Task: estimate the PET-OMat-S (machine-learned potential) result for intermetallic Fe₂CoIr₆ in No. 162 ((0001) plane strained biaxially by +4.5%, remaining dimensions unchanged).
Answer: energy relative to the unstrained cell 104.1 meV/atom and mean in-plane stress, positive in tension 24.85 GPa

Task: estimate the MACE-MPA-0 (machine-learned potential) result for intermetallic Hf₂TiMnAl₃ in No. 183 (+1% axial strain in the [112̄0] direction).
Answer: energy relative to the unstrained cell 0.811 meV/atom and uniaxial stress, positive in tension 1.512 GPa

Q: What does vdW-DF3-opt1 give for coesite (silica) in No. 15 (biaxially strained by -0.5% in the (010) plane)?
A: The energy relative to the unstrained cell is 0.436 meV/atom and the mean in-plane stress, positive in tension is -1.095 GPa.

Q: What does PBEsol give for ordered Cd₀.₇₅Zn₀.₂₅O in No. 215 (biaxially strained by +0.5% in the (110) plane)?
A: The energy relative to the unstrained cell is 0.289 meV/atom and the mean in-plane stress, positive in tension is 0.631 GPa.

Q: What does Hartree-Fock give for ordered Mg₀.₂Cd₀.₈S₀.₄Se₀.₆ in No. 160 (-3% axial strain in the [0001] direction)?
A: The energy relative to the unstrained cell is 5.966 meV/atom and the uniaxial stress, positive in tension is -2.171 GPa.

Task: estimate the r²SCAN+rVV10 result for hafnium silicate in No. 141 (+0.5% axial strain in the [001] direction).
Answer: energy relative to the unstrained cell 0.338 meV/atom and uniaxial stress, positive in tension 2.019 GPa

Q: What does PBEsol+D3 give for wurtz-stannite Ag₂ZnSiS₄ ((001) plane strained biaxially by +2%, remaining dimensions unchanged)?
A: The energy relative to the unstrained cell is 8.155 meV/atom and the mean in-plane stress, positive in tension is 3.192 GPa.

Task: estimate the CHGNet 0.3.0 (machine-learned potential) result for yttrium nickel boride (YNiB₂) in No. 38 (+2.25% axial strain in the [100] direction).
Answer: energy relative to the unstrained cell 2.701 meV/atom and uniaxial stress, positive in tension 2.800 GPa